Compound  Space group  System  Theory  Remark  Result
tetragonal LiAgAlGaS<sub>4</sub>  #82  -  DFT-r2SCAN  -  formation energy from the elements -1.07 eV atom⁻¹
cubic ScAgZnAl  #216  Ga atom occupying an Al lattice site, on 1 of 8 sublattice sites  r²SCAN+D3(BJ)  -  substitutional energy 0.18 eV
rhombohedral Ga<sub>5</sub>Al<sub>2</sub>As<sub>6</sub>Sb  #160  neutral Ga vacancy (site 5 of 5), 42-atom simulation cell  DFT-r2SCAN  -  avg. 1NN radial relaxation around the defect (+ outward, − inward) -0.188 Å; largest host-atom relaxation distance 0.226 Å
orthorhombic Sr<sub>3</sub>As<sub>2</sub> (strontium arsenide)  #71  (010) face, 11.9 Å thin film  DFT-r2SCAN  -  ionization potential (IP) 3.10 eV
cubic Sr<sub>3</sub>Pt<sub>4</sub>Zn<sub>4</sub>  #217  Ba atom occupying a Sr lattice site, dopant: Ba, 16.7%  DFT-r2SCAN  -  a-axis lattice constant 7.832 Å; average distance from the impurity site to the 8 nearest atoms 3.285 Å; atomic volume change ΔΩ/Ω<sub>0</sub> 1.326 %
orthorhombic ZrNiGe(001) surface  #62  10.9 Å thin film  DFT (LDA)  -  electron work function 3.74 eV
tetragonal Ni<sub>2</sub>MnGa(100) surface  #139  3.7 Å thin film  PBEsol+SOC  -  electron work function 4.38 eV
monoclinic Co<sub>2</sub>NiCu<sub>3</sub>Al<sub>6</sub>  #8  Zn atom occupying a Cu lattice site (site 2 of 3), on 1 of 9 sublattice sites  MACE-MPA-0 (machine-learned potential)  -  substitutional energy 0.78 eV
rhombohedral Hf<sub>5</sub>N<sub>4</sub>  #166  -  DFT-r2SCAN  -  formation energy from the elements -1.68 eV atom⁻¹
tetragonal ScAgCr<sub>2</sub>O<sub>8</sub>  #119  neutral Cr vacancy (site 1 of 2), pure-element reservoirs, 36-atom supercell  DFT-PBEsol  doubtful  defect formation energy 9.68 eV
tetragonal SrScIn(100) surface  #129  4.9 Å thin film  DFT-r2SCAN  -  ionization potential (IP) 2.48 eV
cubic CaMgAgGa  #216  Li atom occupying an Ag lattice site, on 1 of 8 sublattice sites  PET-OMat-S (machine-learned potential)  -  substitutional energy 0.14 eV
trigonal Pb<sub>3</sub>Se<sub>2</sub>Te  #164  -  DFT-HSE06  -  V/N 31.0 Å³ per atom
Sc4RhPd3  P4/mmm  (110) surface, 4.5 Å film  DFT (LDA)  -  density of states within about 0.2 eV of the Fermi energy 0.709 states/eV per atom
orthorhombic Sr<sub>2</sub>Cu<sub>3</sub>S<sub>3</sub>O<sub>2</sub>  #44  -  v2-sregTM  -  density of states within about 0.4 eV of the Fermi energy 0.442 states/eV per atom
hexagonal ZrCuGa(11-20) surface  #187  6.2 Å thin film  r²SCAN+D3(BJ)-ATM  -  density of states within about 0.2 eV of the Fermi energy 0.698 states/eV per atom
cubic RbKNaSb(110) surface  #216  14.4 Å thin film  HISS  -  ionization potential (IP) 2.40 eV
monoclinic IrP<sub>2</sub> (iridium diphosphide)  #14  (010) face, 11.6 Å thin film  DFT-r2SCAN  -  electron affinity 5.08 eV
cubic Zr<sub>3</sub>InB  #221  -  DFT-PBEsol  -  density of states within about 0.4 eV of the Fermi energy 0.589 states/eV per atom
monoclinic Sc<sub>2</sub>V<sub>2</sub>O<sub>7</sub>  #12  -  DFT-PBEsol  -  net magnetic moment μ 0.18 μ_B/atom
CaBi  -  (10-10) slab, approximately 13 Å thick  DFT-PBEsol  doubtful  electron work function 2.85 eV
cubic Ca<sub>4</sub>Cu  #221  Pd atom occupying a Cu lattice site, on 1 of 8 sublattice sites  DFT-r2SCAN  -  a-axis lattice constant 5.700 Å; average distance from the impurity site to the 6 nearest atoms 2.831 Å; atomic volume change ΔΩ/Ω<sub>0</sub> -0.129 %
PdAu  -  (100) slab, approximately 9 Å in thickness, {0001}-oriented in the parent hexagonal frame, mercury in place of the outermost gold  DFT-r2SCAN  doubtful: the cells may differ in a second way, such as a distortion that only some of them made, so their differences needn't come from the stated change  electron work function 4.68 eV
orthorhombic SrMgPtGa<sub>2</sub>(100) surface  #44  4.4 Å thin film  rev-vdW-DF2  doubtful: it includes the strain energy of another functional's geometry  surface energy 0.91 J/m2